{"compound": "TaTiV3Cu", "space_group": "No. 160", "method": "PET-OMAD-S (machine-learned potential)", "Ti2V3Cu–Ta2V3Cu mixing energy (R-3m endmembers as reference) [meV/atom]": 2.350}
{"compound": "Ta3TiV6Cu2", "space_group": "No. 160", "method": "r2SCAN+SOC", "remark": "doubtful: it includes the strain energy of another functional's geometry", "Ti2V3Cu–Ta2V3Cu mixing energy (R-3m endmembers as reference) [meV/atom]": 3.170}